Computed values

NaLiMnI2Br2 [C2] / PBE0-1/3 / largest single-site spin moment (m_max): 4.564 Bohr magnetons
InBi [P4/nmm], P substituting for In, 1 in 16 / r2SCAN (remark: doubtful: it includes the strain energy of another functional's geometry) / energy of substitution: 0.8 eV
CsTl₃K₄S₄ [Pm, No. 6] / TASK / directionally averaged hole effective mass (harmonic mean): 2.816 m₀ / median of the energy distribution of optical transitions: 6.079 eV
SrGe₂I₃Br₃ [Cm, No. 8] / LDA (remark: doubtful: it includes the strain energy of another functional's geometry) / formation energy per atom: -1.2 eV/atom
BaSrRhGe [R3m, No. 160] / HSE06 / DOS near EF (about ±0.4 eV): 0.774 states/eV per atom
Cd₂HgSe₃ [P2₁, No. 4], neutral Se vacancy (site 2 of 3), 24-atom host supercell, chemical potentials taken from the elemental phases / HSE06 (remark: doubtful: it includes the strain energy of another functional's geometry) / energy of formation: 2.0 eV
Ta2Co [I4/mcm], Ir substituting for Co, 1 in 8 / HSE06 / DOS near EF (about ±0.4 eV): 0.649 states/eV per atom
ZrSe₂Br₂ [P1̄, No. 2] / HSE06+D3 / lattice parameter a: 6.802 Å / unit-cell parameter b: 7.080 Å / cell parameter along the c axis: 7.507 Å / crystallographic density Dx: 4.743 g/cc / mean nearest-neighbour (NN) spacing: 2.557 Å / average interlayer spacing: 6.780 Å
Mo₄S₅Se₂Te [Pm, No. 6], atomically thin sheet, 1-layer slab / rVV10 (remark: doubtful) / E_vac − E_VBM: 5.4 eV
Mo₂CoNi [P4/mmm, No. 123], neutral antisite Co on the Ni sublattice, cell size N_atoms = 32 / PBEsol+DMFT / maximum dynamically screened moment of a d shell in the paramagnetic state: 0.381 Bohr magnetons / maximum equal-time d-shell moment: 1.759 Bohr magnetons
Au₆AgIn₃ [P2₁/m, No. 11], neutral antisite Ag on the In sublattice (next to 7 Au and 1 In), cell size N_atoms = 40 / BEEF-vdW / DOS near EF (about ±0.4 eV): 0.313 states/eV per atom
(111) Hf₆Zr₂N surface [Fm3̄m, No. 225], 10.3-Å-thick slab / r2SCAN / electron work function: 4.5 eV
dizirconium silicide (Zr₂Si) [I4/mmm, No. 139], (100) surface plane, 9.7-Å-thick slab / LDA (remark: doubtful: it includes the strain energy of another functional's geometry) / surface energy γ: 2.3 J/m^2
Ca5Ge3H [I4/mcm], neutral H vacancy, 36-atom cell / SOGGA11 / DOS near EF (about ±0.4 eV): 0.489 states/eV per atom
(110) TiTaWRu surface [P4mm, No. 99], 8.9-Å-thick slab / r2SCAN / electron work function: 4.6 eV
Sc₄Pt₂AgCu [R3̄m, No. 166], neutral antisite Ag on the Cu sublattice, 32-atom host supercell, chemical potentials taken from the elemental phases / HSE06 (remark: doubtful: it includes the strain energy of another functional's geometry) / energy of formation: 0.2 eV
(112̄0) LaTlSSe surface [R3m, No. 160], 8.6-Å-thick slab / PBEsol / electron affinity: 2.6 eV
BaPd₃Ge [Imma, No. 74], Au-on-Pd substitution (site 2 of 2), site fraction 1/18 / GAM (remark: doubtful: it includes the strain energy of another functional's geometry) / energy of substitution: 0.3 eV
La₂CuIn₇ [P4mm, No. 99], neutral In vacancy (site 3 of 5), 30-atom host supercell, chemical potentials taken from the elemental phases / HSE06 (remark: doubtful: it includes the strain energy of another functional's geometry) / energy of formation: -0.4 eV
UPdGa [P6̄2m, No. 189] / r2SCAN / net magnetic moment μ: 0.8 μB/atom
Sc4Al3N7 [Cm], neutral Al vacancy (site 1 of 3), 42-atom cell, from the pure elements / SevenNet-0 (machine-learned potential) / energy of formation: 6.1 eV
(112̄0) KHBr₂ surface [P6₃/mmc, No. 194], 5.1-Å-thick slab / PBEsol / electron affinity: 2.2 eV
(0001) BaMn₃As₃ surface [P6₃/m, No. 176], 6.1-Å-thick slab / PBEsol+DMFT / maximum dynamically screened moment of a d shell in the paramagnetic state: 2.501 Bohr magnetons / maximum equal-time d-shell moment: 2.977 Bohr magnetons
GdBiO₄ [P2₁/c, No. 14] / HSE06 / net magnetic moment μ: 1.2 μB/atom
stannite copper cadmium germanium selenide, Bi-on-Cd substitution, site fraction 1/5 / r2SCAN0 / total spin moment per cell: 1 Bohr magnetons / largest single-site spin moment (m_max): 0.311 Bohr magnetons
(101) Sc₃GeN surface [P4/mbm, No. 127], 3.5-Å-thick slab / HSE06 (remark: doubtful: this k-mesh is coarse for a metal) / E_vac − E_VBM: 2.9 eV
In6P4AsSb [P3m1], neutral Sb-on-In antisite (site 5 of 6), 36-atom cell / N12 / calculated highest occupied to lowest unoccupied eigenvalue gap: 0.000 eV
NaTlO2 [I41/amd], Hg substituting for Na, 1 in 8 / r2SCAN+D3(BJ)+SOC / calculated largest energy gap near the Fermi level: 0.389 eV / calculated highest occupied to lowest unoccupied eigenvalue gap: 0.000 eV
MgCu₅Ga₂ [P4/mmm, No. 123], neutral interstitial O atom, cell size N_atoms = 32 / GAM / DOS near EF (about ±0.4 eV): 0.255 states/eV per atom
Mg2Au4Sn [C2/m], neutral Mg-on-Sn antisite, 42-atom cell / HSE06 / DOS near EF (about ±0.4 eV): 0.260 states/eV per atom
CoPt₄Ni₃Si₈ [Pm, No. 6] / r2SCAN-L / DOS near EF (about ±0.4 eV): 0.262 states/eV per atom
Ta3WMo2 [P4/mmm], (101) surface, 9.1 Å film / HSE06 / calculated bandgap energy: 0.0 eV